compound	symmetry	case	method	remark	result
In<sub>3</sub>Sb<sub>2</sub> (10-10) surface	No. 164	4.2 Å thin film	DFT-HSE06	-	work function 4.12 eV
α-VIr (100) surface	-	11.5 Å thin film	DFT-PBEsol	-	density of states within about 0.2 eV of the Fermi level 1.152 states/eV per atom
Sc6InGaAl4N12	Cm	-	DFT (LDA)	-	computed band gap 2.36 eV
Rb<sub>3</sub>ErP<sub>2</sub>O<sub>8</sub>	No. 164	Cs dopant on a Rb site (12-fold site), doped with 16.7% cesium	PBEsol+U	-	net spin moment of the cell 6 μB; largest spin moment on one atom 2.963 μB
MgIn2S2Te2	C2	-	DFT-HSE06	-	shear modulus (Hill average) 14.79 GPa; Young's modulus (Hill average) 37.70 GPa; Poisson's ratio (Hill average) 0.275; longitudinal speed of sound in a polycrystal 3.294 km/s; transverse speed of sound in a polycrystal 1.836 km/s; elastic Debye temperature 193.8 K
Co<sub>2</sub>LiGe	No. 123	-	DFT-r2SCAN	-	lattice constant a 2.843 Å; lattice constant c 5.428 Å; density 7.473 g/cm³; mean distance to the nearest neighbour 2.416 Å; mean distance from Li to its 14 nearest neighbours 2.597 Å
Y<sub>4</sub>ZnSe<sub>3</sub>	No. 221	neutral Se self-interstitial, 32 atoms/cell	DFT-r2SCAN	-	largest shift of a host atom 2.324 Å
TaMoS<sub>2</sub>Te<sub>2</sub>	No. 6	neutral H interstitial defect, 24 atoms/cell	DFT (LDA)	doubtful: the average over energy may be far from the value at the Fermi level itself, and can even change the other way	density of states within about 0.4 eV of the Fermi level 0.496 states/eV per atom
TiTaMoRu	No. 216	Hf dopant on a Mo site, 1 in every 8 substituted	DFT-r2SCAN	-	lattice constant a 6.314 Å; mean distance from the doped site to its 8 nearest neighbours 2.830 Å; change in volume per atom 1.197 %
LaSeCl	No. 62	neutral Cl self-interstitial, 24-atom cell, μ<sub>i</sub> = μ<sub>i</sub>(pure element)	DFT-PBEsol	-	formation energy 1.72 eV
PbCd7S8	Amm2	As substituting for S (site 3 of 4), 3.12% As	DFT-r2SCAN	-	lattice constant a 8.468 Å; lattice constant b 8.419 Å; lattice constant c 11.90 Å; mean distance from the doped site to its 4 nearest neighbours 2.630 Å; change in volume per atom 0.038 %
Zr<sub>2</sub>Pd<sub>4</sub>ZnAl	No. 164	In dopant on a Pd site (next to 4 Pd, 3 Zn and 4 Zr), 1 in every 16 substituted	AM05	doubtful: it includes the strain energy of another functional's geometry	substitution energy 0.98 eV
ScNbO<sub>4</sub> (110) surface	No. 12	11.1 Å thin film	DFT-HSE06	-	electron affinity 2.91 eV
Cs<sub>2</sub>VOF<sub>5</sub> (100) surface	No. 107	6.2 Å thin film	DFT-PBEsol	-	electron affinity 4.51 eV
FrKCl2	R-3m	(11-20) surface, 7.0 Å film	r2SCAN+D3(BJ)	-	ionization potential 5.62 eV
HfZrV<sub>2</sub>C<sub>3</sub>N	No. 10	-	DFT-HSE06	-	computed band gap 0.00 eV
ZrNbO<sub>4</sub>	No. 12	neutral Zr vacancy defect, 36-atom cell, μ<sub>i</sub> = μ<sub>i</sub>(pure element)	DFT-HSE06	doubtful: it includes the strain energy of another functional's geometry	formation energy 3.57 eV
La<sub>3</sub>InO<sub>3</sub>	No. 12	neutral In vacancy defect, 28 atoms/cell	r2SCAN+D3(BJ)-ATM	doubtful	density of states within about 0.4 eV of the Fermi level 0.255 states/eV per atom
Ga<sub>6</sub>PAs<sub>2</sub>Sb<sub>3</sub>	No. 8	neutral P antisite on the Sb site (site 1 of 3), 36-atom cell, μ<sub>i</sub> = μ<sub>i</sub>(pure element)	PET-OMat-S+D3(BJ) (machine-learned potential)	-	formation energy -0.48 eV
Cs<sub>2</sub>Te<sub>3</sub>	No. 71	neutral Cs self-interstitial, 35 atoms/cell	DFT-r2SCAN	-	largest shift of a host atom 1.550 Å
Sr<sub>2</sub>MgGa<sub>3</sub>Al<sub>4</sub>	No. 21	Ba dopant on a Sr site, 1 in every 6 substituted	DFT-HSE06	-	substitution energy -0.05 eV
Fr4OCl2	I4/mmm	P substituting for O, 1 in 5	BEEF-vdW	doubtful: the moment doesn't fit the electron count, so bands are partly filled on this k-mesh	computed gap between filled and empty levels 0.000 eV
wurtz-stannite Ag<sub>2</sub>CdGeS<sub>4</sub>	-	Se dopant on a S site (site 2 of 3), 1 in every 16 substituted	DFT-r2SCAN	-	lattice constant a 7.797 Å; lattice constant b 7.110 Å; lattice constant c 6.686 Å; mean distance from the doped site to its 4 nearest neighbours 2.582 Å; change in volume per atom 0.769 %
PuZnGa	Imma	-	DFT (LDA)	doubtful: it includes the strain energy of another functional's geometry	formation energy -0.36 eV/atom